manganese aluminum (MnAl) in Pmma, no. 51, (100)-oriented surface, t_film = 14.9 Å by PBEsol => vacuum work function 4.70 eV
Co4NiCu2 in C2/m by PBEsol => mean density of states in a window of roughly ±0.4 eV centred on EF 0.979 states/eV per atom, spin polarization around the Fermi energy -63.02 %, highest spin magnetic moment among all atomic sites 1.630 Bohr magnetons, excess enthalpy over a mechanical mixture of C2/m Co5Cu2 and C2/m Ni5Cu2 4.432 meV atom⁻¹